delafossite PdRhO2 was studied in r²SCAN, where its unscreened intraband plasma energy equals 3.38 eV, its smallest principal Drude plasma energy ħω_p equals 0.24 eV, its lowest plasmon energy equals 8.92 eV, its interband absorption onset energy equals 0.75 eV, its solar absorptance αs (opaque) equals 58 % and its light transmittance τv of a 10 nm layer equals 42 %.

Within r²SCAN, Li4CoH6 (space group P4/mnc) is found to have a free-carrier plasma frequency of 2.83 eV, a root-mean-square Fermi velocity of 6.19 ×10⁵ m/s and a ρλ of 38.1 ×10⁻¹⁶ Ω m².

monoclinic CaAu2Sn2 (space group C2/m) was studied in r²SCAN, where its calculated bandgap energy equals 0.00 eV.

La2Pd6Si (space group R-3m) was studied in r²SCAN, where its unscreened intraband plasma energy equals 3.84 eV, its smallest principal Drude plasma energy ħω_p equals 3.27 eV, its lowest plasmon energy equals 10.65 eV, its solar absorptance αs (opaque) equals 47 %, its light transmittance τv of a 10 nm layer equals 27 % and its width of the photon-energy range with hyperbolic dispersion equals 0.00 eV.

monoclinic LaTa3O9 (space group C2/m) was studied in r²SCAN, where its bulk modulus K equals 221 GPa.

Cs2Er2PaS6 (space group C2/m) was studied in r²SCAN+rVV10, where its formation energy from the elements equals -2.12 eV atom⁻¹.

triclinic RbSbO(OH)4 (space group P-1) was studied in r²SCAN + spin-orbit coupling, where its VB spin splitting equals 0.00 meV, its coefficient α of the SOC-induced valence-band spin splitting equals 0.00 eV Å, its spin-orbit-induced spin splitting in the conduction band equals 0.00 meV and its CB spin-splitting coefficient α equals 0.00 eV Å.

Within r²SCAN, Zr2AgZn (space group P4/mmm) is found to have a color coordinate L* of 77, a colour parameter a* of 2, a b* coordinate in CIELAB colour space of 0.00 and a chroma (C*ab) of 2.

Within r²SCAN, rhombohedral YNiCuAl (space group R3m) is found to have a reflectivity at 450 nm of 53 %, a reflectivity at 550 nm of 53 %, a reflectivity at 633 nm of 55 % and a reflectivity at 650 nm of 57 %.

monoclinic Sr3Ga2N4 (space group C2/c) was studied in HSE06, where its calculated bandgap energy equals 2.74 eV.

Within r²SCAN, orthorhombic MnAl2 (space group Pnma) is found to have an interband part of Im ε(ω) at a photon energy of 3 eV of 20 and an interband part of Im ε(ω) at a photon energy of 5 eV of 12.

orthorhombic Bi2CuScSe5 (space group Cmc2_1) was studied in r²SCAN + spin-orbit coupling, where its VB spin splitting equals 2 meV, its coefficient α of the SOC-induced valence-band spin splitting equals 0.07 eV Å, its spin-orbit-induced spin splitting in the conduction band equals 42 meV and its CB spin-splitting coefficient α equals 0.74 eV Å.